Calculated properties

Within PBEsol+SOC, neutral Pt on the In site (PtIn) in cubic Zr-Pt-In compound ZrPtIn (F-43m, no. 216) (calculated in a cell of 24 atoms) is found to have a density of states within about 0.4 eV of the Fermi energy of 1.087 states/eV per atom.